Computed values

At the r2SCAN+D3(BJ) level, trigonal AgSbTe₂ (space group P3̄m1) shows an electronic DOS in a window of about ±0.4 eV centered on the Fermi energy of 0.472 states/eV per atom.